According to transition-state theory on optB88-vdW//r²SCAN+rVV10, SnCl4 adsorbed on a-Al2O3 slab with 7.2 surface OH per nm² (1.11 nm² supercell, gas pressure 10 Pa) (remark: not checked against measurements; one patch of a glass that a learned potential made; the slab has a lower form) has a log10 of the equilibrium fractional coverage of the molecular (non-dissociated) precursor state at 250 °C, ignoring its reactions of -0.5.